Computed values

B20 MnSi, -2.4% biaxial strain in the (001) plane
functional: DFT-PBEsol
mass density: 6.325 g/cm³
mean nearest-neighbour distance: 2.247 Å
shortest Mn nearest-neighbour distance: 2.247 Å
distance from manganese to the furthest atom in its first coordination sphere: 2.770 Å
out-of-plane strain normal to (001): 1.558 %
measured: unstrained MnSi (P213): density 5.9 g/cm³ (288 K)

Mn3SnN [P-4m2]
functional: DFT-PBE
mass density: 8.089 g/cm³
mean nearest-neighbour distance: 2.122 Å
lattice parameter along the a axis: 3.962 Å
unit-cell edge length c: 3.892 Å
average distance from the Sn site to its 12 nearest neighbors: 2.785 Å

ZrHfSr2O6 [P4mm]
functional: DFT-r2SCAN
mass density: 6.381 g/cm³
mean nearest-neighbour distance: 2.205 Å
lattice parameter along the a axis: 5.836 Å
unit-cell edge length c: 4.133 Å
average distance from the Sr site to its 4 nearest neighbors: 2.834 Å

TlO4Cl [F-43m], +2.25% biaxial strain in the (110) plane
functional: DFT-PBE
mass density: 4.173 g/cm³
mean nearest-neighbour distance: 1.761 Å
shortest O nearest-neighbour distance: 1.467 Å
distance from oxygen to the furthest atom in its first coordination sphere: 1.469 Å
out-of-plane strain normal to (110): -1.943 %
measured: unstrained TlO4Cl (orthorhombic, Pnma): density 4.89 g/cm³

Al2Cd4AgIr [R3m], at 20 GPa
functional: DFT-PBEsol
mass density: 10.90 g/cm³
mean nearest-neighbour distance: 2.664 Å
shortest Ag nearest-neighbour distance: 2.696 Å
distance from silver to the furthest atom in its first coordination sphere: 2.759 Å
relative change in volume ΔV/V_0: -20.72 %

PbSiGe2 [P-4m2]
functional: DFT-r2SCAN
mass density: 6.068 g/cm³
mean nearest-neighbour distance: 2.527 Å
lattice parameter along the a axis: 4.158 Å
unit-cell edge length c: 24.10 Å
average distance from the Pb site to its 4 nearest neighbors: 2.684 Å

HfGeSi2O8 [Imm2]
functional: DFT-PBEsol
mass density: 6.313 g/cm³
mean nearest-neighbour distance: 1.814 Å
lattice parameter along the a axis: 6.167 Å
b-axis lattice constant: 6.395 Å
unit-cell edge length c: 5.806 Å
average distance from the Hf site to its 6 nearest neighbors: 2.032 Å

BaPbGe2O6 [P4/mmm]
functional: DFT-r2SCAN
mass density: 8.333 g/cm³
mean nearest-neighbour distance: 2.091 Å
lattice parameter along the a axis: 3.882 Å
unit-cell edge length c: 7.747 Å
average distance from the Ge site to its 6 nearest neighbors: 1.939 Å

ZnTe
functional: DFT-PBE
mass density: 5.439 g/cm³
mean nearest-neighbour distance: 2.675 Å
lattice parameter along the a axis: 6.177 Å
average distance from the Zn site to its 4 nearest neighbors: 2.675 Å
measured: density 5.67 g/cm³ (cubic, single crystal), a = 6.103 Å (cubic)

TaC [P63mc]
functional: DFT-PBEsol
mass density: 11.64 g/cm³
mean nearest-neighbour distance: 2.072 Å
lattice parameter along the a axis: 3.407 Å
unit-cell edge length c: 16.43 Å
average distance from the Ta site to its 4 nearest neighbors: 2.076 Å
measured: TaC (fcc, Fm-3m): density 14.48 g/cm³

SnAl2PbO6 [I-42m]
functional: DFT-r2SCAN
mass density: 7.491 g/cm³
mean nearest-neighbour distance: 1.996 Å
lattice parameter along the a axis: 5.323 Å
unit-cell edge length c: 7.447 Å
average distance from the Pb site to its 20 nearest neighbors: 2.914 Å

Y3TlZnP4 [P-43m], -1.6% biaxial strain in the (001) plane
functional: DFT-PBE
mass density: 4.081 g/cm³
mean nearest-neighbour distance: 2.633 Å
shortest Zn nearest-neighbour distance: 2.495 Å
distance from zinc to the furthest atom in its first coordination sphere: 2.495 Å
out-of-plane strain normal to (001): 1.608 %